DFT results

tetragonal TiWO$_{5}$ (I4mm) by r2SCAN (remark: doubtful) → mean electron effective mass 0.41 electron masses
monoclinic InGa$_{4}$AlP$_{6}$ (Cm) by PBE → volume 22 Å³ per atom
hexagonal SiSn (P6$_{3}$mc) by HSE06@PBE → calculated band gap 0.7 eV
orthorhombic Fe$_{3}$Co$_{5}$ (Pmm2), +1.5% uniaxial strain along [001] by MACE-MPA-0 (machine-learned potential) → volume 12 Å³ per atom
monoclinic Ni$_{3}$Cu$_{3}$Sn$_{2}$ (Pm), -3% uniaxial strain along [001], other dimensions held by PBE → density of states within about 0.2 eV of the Fermi level 0.496 states/eV per atom, energy relative to the unstrained cell 8.705 meV/atom, uniaxial stress, positive in tension -7.050 GPa
monoclinic CaCrCl$_{5}$ (C2/c), on the lattice of CaTiCl5 by PBEsol → calculated band gap 0.4 eV
monoclinic Li$_{3}$TaSe$_{2}$Te$_{2}$ (Cc) by r2SCAN (remark: doubtful: it includes the strain energy of another functional's geometry) → energy relative to the Cmm2 order 1.872 meV/atom
CdCl2-type nickel chloride (R$\bar{3}$m), +2% biaxial strain in the (0001) plane by r2SCAN+rVV10 → strain normal to the (0001) plane -1.312 %
monoclinic Ni$_{4}$GeSi$_{3}$ (Pm) by PET-OMat-S (machine-learned potential) (remark: without LO-TO splitting) → highest zone-center phonon frequency 393 cm⁻¹
rhombohedral cesium lead fluoride by PBEsol → static dielectric constant 16
PtSiCSn (P3m1), at 12 GPa by r2SCAN → density of states within about 0.2 eV of the Fermi level 0.240 states/eV per atom
monoclinic ZrTa$_{2}$Nb$_{3}$N$_{6}$ (C2/m), at 12 GPa by PBE → calculated band gap 0.0 eV
orthorhombic In$_{3}$AlP$_{4}$ (Amm2), -1% uniaxial strain along [010] by PBE → volume 25 Å³ per atom
BeCd4Zn3Te8 (Pm), -2% biaxial strain in the (100) plane by LDA → lattice constant a 7.665 Å, lattice constant b 4.233 Å, lattice constant c 14.01 Å, density 6.124 g/cm³, mean distance to the nearest neighbour 2.580 Å, shortest distance from Zn to its first shell of neighbours 2.564 Å
LiSbHf2O6 (I-42m), at 4 GPa by HSE06@PBE → calculated smallest direct gap 2.730 eV
magnesite (magnesium carbonate) (R$\bar{3}$c), +3% biaxial strain in the (0001) plane by PBE → static dielectric constant 8 [experiment: unstrained MgCO3 (R-3c): static permittivity = 8.1 (298 K)]
rhombohedral In$_{2}$SeS (R3m) by PBE+D3(BJ) → volume 27 Å³ per atom
orthorhombic Ni$_{2}$GeSi (Pmn2$_{1}$), +1.5% uniaxial strain along [001] by PBEsol → density of states within about 0.2 eV of the Fermi level 0.308 states/eV per atom, energy relative to the unstrained cell 0.928 meV/atom, uniaxial stress, positive in tension 1.550 GPa
SnCdS2 (P4/mmm), +1% uniaxial strain along [100] by PBEsol → density of states within about 0.2 eV of the Fermi level 0.189 states/eV per atom, mean Fermi velocity 6.659 10⁵ m/s, energy relative to the unstrained cell 0.312 meV/atom, uniaxial stress, positive in tension 0.581 GPa
trigonal TaSi$_{2}$C$_{3}$ (P3m1) by optB88-vdW → density of states within about 0.4 eV of the Fermi level 0.211 states/eV per atom
rhombohedral MnSbS$_{3}$ (R$\bar{3}$), -2.4% biaxial strain in the (0001) plane by optB88-vdW+U → net magnetic moment 0.0 μB per atom
trigonal InAl$_{2}$BP$_{4}$ (P3m1), +0.75% uniaxial strain along [0001] by GFN1-xTB (tight binding) → energy relative to the unstrained cell 0.520 meV/atom, uniaxial stress, positive in tension 1.107 GPa
LiPbGe (P63/mmc) by MACE-MPA-0 (machine-learned potential) → volume 23 Å³ per atom
rhombohedral Sr$_{2}$HgB$_{2}$O$_{6}$ (R$\bar{3}$m) by mBJ → calculated smallest direct gap 3.289 eV